DFT results

When dissolved In in Ru2Al3 (I4/mmm) (rich limits set by the pure elements or spontaneous vacancies, ignoring other compounds) is calculated with r2SCAN (remark: this method missed its lab check; this route is in doubt), the Q (V_Ru mechanism, equilibrium, Ru-rich, from the most stable site) is 7.79 eV, the activation energy for Al-vacancy-mediated diffusion at equilibrium under Ru-rich conditions, referenced to the most stable site is 3.21 eV, the activation energy for Ru-vacancy-mediated diffusion at equilibrium under Al-rich conditions, referenced to the most stable site is 3.76 eV and the Q (V_Al mechanism, equilibrium, Al-rich, from the most stable site) is 5.57 eV.

We ran PBEsol on r²SCAN geometries on dissolved Ir in Ru1 Ti1 (Pm-3m, No. 221) (rich limits from the elemental reference phases or the onset of spontaneous vacancy formation, neglecting secondary compound phases) (remark: the same calculation in r2SCAN missed its lab check; this route is in doubt) and found that its Q (V_Ru mechanism, equilibrium, Ru-rich, from the most stable site) is 7.12 eV, its activation energy for Ti-vacancy-mediated diffusion at equilibrium under Ru-rich conditions, referenced to the most stable site is 6.04 eV, its activation energy for Ru-vacancy-mediated diffusion at equilibrium under Ti-rich conditions, referenced to the most stable site is 5.61 eV and its Q (V_Ti mechanism, equilibrium, Ti-rich, from the most stable site) is 10.57 eV.